{"compound": "YSi/GaP(001) interface", "method": "r²SCAN with HSE06 band edges", "remark": "this method failed a lab check: a barrier's change between two contacts on one III–V crystal; this method failed a lab check: a barrier's change between two nitrides or other such compounds on Si or Ge", "electron barrier height [eV]": 1.05, "hole barrier height [eV]": 1.19}
{"compound": "1L ZrS3 on a HfTe2 electrode", "method": "r²SCAN+rVV10 with HSE06 band edges", "remark": "this method failed a lab check: a barrier's change between two contacts, against spectra", "electron barrier height [eV]": 0.286, "hole barrier height [eV]": 1.738}
{"compound": "P63/mmc Ho(10-10) on P-4m2 Ga2AsP(001) [zincblende (100)]", "method": "r²SCAN+rVV10 with HSE06 band edges", "remark": "this method failed a lab check: a barrier's change between two metals on one substrate; 4f levels left out", "electron barrier height [eV]": 0.84, "hole barrier height [eV]": 0.92}
{"compound": "VGe2/AlN(10-10) interface", "method": "r²SCAN with HSE06 band edges", "remark": "this method failed its lab check", "electron barrier height [eV]": 2.22, "hole barrier height [eV]": 3.39}